[TPSS] Y3ScC2Se2 in P3m1: density of electronic states g(E) within roughly 0.2 eV on either side of the Fermi level = 0.058 states/eV per atom
[SCAN+rVV10] ZrTa2C in P63/mmc, on the lattice of ZrW2C: density of electronic states g(E) within roughly 0.2 eV on either side of the Fermi level = 0.787 states/eV per atom
[r2SCAN] Fe5Pt in Cmmm: density of electronic states g(E) within roughly 0.2 eV on either side of the Fermi level = 0.401 states/eV per atom, electron spin polarization in an energy window around EF = -35.44 %, highest spin magnetic moment among all atomic sites = 2.986 μB
[LAK] Sr2IrGe in R3m, cell parameters taken from Sr2NiGe: density of electronic states g(E) within roughly 0.2 eV on either side of the Fermi level = 0.770 states/eV per atom, ⟨vF⟩ = 4.314 10⁵ m/s
[r2SCAN] YCo2Ge2 in I4/mmm, biaxial ε∥ = -3%, (001) plane: density of electronic states g(E) within roughly 0.2 eV on either side of the Fermi level = 0.376 states/eV per atom, energy relative to the unstrained structure = 23.31 meV per atom, ⟨σ∥⟩ (tension positive) = -8.453 GPa
[TPSS] MgY3N in Pm-3m: density of electronic states g(E) within roughly 0.2 eV on either side of the Fermi level = 1.118 states/eV per atom
[SCAN] Heusler NbRu2Ga: density of electronic states g(E) within roughly 0.2 eV on either side of the Fermi level = 0.035 states/eV per atom
[r2SCAN] HfTe2 in P63mc, at 1.5 GPa: density of electronic states g(E) within roughly 0.2 eV on either side of the Fermi level = 0.220 states/eV per atom